Ni(Co) in CoFe2 [P-6m2, #187] (12.5% Ni doping) was studied in MS0, where its spin polarisation near the Fermi level equals -33.61 % and its largest spin moment on one atom equals 2.496 μB.

The (010) surface of Mg2FeGa3 [Cmcm] (8.5 Å film) was studied in HSE06 (remark: doubtful), where its spin polarisation near the Fermi level equals 4.22 %.

Within r²SCAN, CoInF6 [R-3, #148] (remark: doubtful: the cell's symmetry or starting geometry may have kept it from a lower structure) is found to have a spin polarisation near the Fermi level of -99.97 %.

Within r²SCAN, Vac(C)^0 in FeYC [P4_2/mmc, #131] (24-atom simulation cell) is found to have a spin polarisation near the Fermi level of -43.28 % and a largest spin moment on one atom of 2.754 μB.

Within PBEsol, a (11-20)-oriented Cu2Co surface [P-6m2, #187] (slab thickness = 4.9 Å) (remark: doubtful) is found to have a spin polarisation near the Fermi level of -56.71 %.

Ca7ZnRu2O12 [R32] was studied in r²SCAN, where its spin polarisation near the Fermi level equals -98.58 %, its largest spin moment on one atom equals 1.468 μB and its energy of mixing from Ca4RuO6 and Zn4RuO6 in the R-3c structure equals -22.58 meV/atom.

Within PBEsol, a (110)-oriented NaCl-type ErS surface (slab thickness = 9.7 Å) (remark: not the ground state) is found to have a spin polarisation near the Fermi level of -94.22 % and a largest spin moment on one atom of 2.439 μB.

Within PBEsol, the (110) surface of CoPt3 [P4/mmm] (7.7 Å film) is found to have a spin polarisation near the Fermi level of -23.30 % and a largest spin moment on one atom of 1.988 μB.

Within HSE12s, the (100) surface of Fe4Pt2Pd3 [C2/m] (16.0 Å film) (remark: doubtful) is found to have a spin polarisation near the Fermi level of -14.44 %.

P(O) (next to 1 Mo, 1 Ti and 1 V) in MoTiV2O8 [Immm, #71] (1 out of 24) was studied in r2SCAN+D3(BJ)-ATM (remark: doubtful: the average over energy may be far from the value at the Fermi level itself, and can even change the other way), where its spin polarisation near the Fermi level equals 87.76 %.

Within HSE06+D3(BJ), VHf2S4Te2 [C2/m, #12] is found to have a spin polarisation near the Fermi level of 42.12 % and a largest spin moment on one atom of 1.779 μB.

a (110)-oriented V2Ti2ZrN5 surface [I4/mmm, #139] (slab thickness = 6.4 Å) was studied in vdW-DF-cx (remark: doubtful), where its spin polarisation near the Fermi level equals 23.39 %.